FePd (space group Pm-3m)
functional: SCAN
remark: not the ground state
density of states within about 0.2 eV of the Fermi level: 1.020 states/eV per atom
mean Fermi velocity: 3.687 10⁵ m/s
spin polarisation near the Fermi level: -71.78 %
largest spin moment on one atom: 3.242 μB
measured: FePd (CuAu type, P4/mmm): ordered moment 2.9 μB (for Fe, ordered state)